stannite-type CdCu2GeTe4 / DFT (r2SCAN) / calculated widest gap in the density of states around E_F 0.436 eV / calculated E_gap (HOMO-LUMO) 0.157 eV
AlIn6Sb7 in Imm2, #44, Al_Sb⁰ (site 4 of 4), supercell size: 28 atoms / hybrid DFT (HSE06) / calculated widest gap in the density of states around E_F 0.287 eV / calculated E_gap (HOMO-LUMO) 0.000 eV
F5PdRb3 in P4/mbm, #127, Cl_F (next to 4 Rb), sublattice concentration 1/20 / DFT (r2SCAN) / calculated widest gap in the density of states around E_F 2.742 eV / calculated E_gap (HOMO-LUMO) 2.742 eV
wurtzite-stannite Cu2HgS4Si, C_S (site 3 of 3), 6.25% C-doped / RS-DDH+SOC / calculated widest gap in the density of states around E_F 0.856 eV / calculated E_gap (HOMO-LUMO) 0.842 eV
K2MnSe2 in Ibam, #72 / hybrid DFT (HSE06) (remark: not the ground state) / calculated widest gap in the density of states around E_F 2.639 eV / calculated E_gap (HOMO-LUMO) 2.639 eV / largest atomic spin magnetic moment 4.468 μ_B
S3Se5Zn8 in R3m, #160, V_Se⁰ (site 4 of 5), supercell size: 48 atoms / hybrid DFT (HSE06) / calculated widest gap in the density of states around E_F 2.376 eV / calculated E_gap (HOMO-LUMO) 2.376 eV
Rb2KRhF6 in Fm-3m, Ag substituting for K, 1 in 4 / hybrid DFT (HSE06) / calculated widest gap in the density of states around E_F 3.637 eV / calculated E_gap (HOMO-LUMO) 3.637 eV
NaRhSe2 in R-3m, neutral Se-on-Rh antisite, 28-atom cell / hybrid DFT (HSE06) / calculated widest gap in the density of states around E_F 1.326 eV / calculated E_gap (HOMO-LUMO) 0.000 eV
3R-MoS2 in R3m, #160, As_S (site 1 of 2), 5.56% As-doped / vdW-DF3-opt1 / calculated widest gap in the density of states around E_F 0.676 eV / calculated E_gap (HOMO-LUMO) 0.000 eV
Al3GaP2Sb2 in Cm, #8, Sn_Sb (site 2 of 2), sublattice concentration 1/12 / hybrid DFT (HSE06) (remark: doubtful) / calculated widest gap in the density of states around E_F 0.698 eV
zinc-blende BrLi, I_Br, sublattice concentration 1/27 / hybrid DFT (HSE06) / calculated widest gap in the density of states around E_F 5.770 eV / calculated E_gap (HOMO-LUMO) 5.770 eV [measured: undoped BrLi (NaCl structure, Fm-3m): band gap = 7.95 eV]
As2Au3CsRb2 in R-3m, #166 / B3LYP (remark: doubtful: it relaxed to a cell whose proportions differ from the given one's by over 8%) / calculated widest gap in the density of states around E_F 2.156 eV / calculated E_gap (HOMO-LUMO) 2.156 eV
S6SeZn7 in R3m, #160, V_Zn⁰ (site 2 of 7), supercell size: 42 atoms / OFR2 (remark: doubtful: the moment doesn't fit the electron count, so bands are partly filled on this k-mesh) / calculated widest gap in the density of states around E_F 1.796 eV / calculated E_gap (HOMO-LUMO) 0.000 eV
Ga2In2N5Sc in Cm, #8 / hybrid DFT (HSE06) / calculated widest gap in the density of states around E_F 2.152 eV / calculated E_gap (HOMO-LUMO) 2.152 eV
B2Cu2O6Sr in I4/mcm, #140 / DFT (r2SCAN) (remark: not the ground state) / calculated widest gap in the density of states around E_F 1.084 eV / calculated E_gap (HOMO-LUMO) 1.053 eV
O4SiZr in I41/amd, #141 / DD-r²SCANH / calculated widest gap in the density of states around E_F 7.591 eV / calculated E_gap (HOMO-LUMO) 7.591 eV [measured: band gap = 6.5 eV (body-centred tetragonal, approximate experimental value)]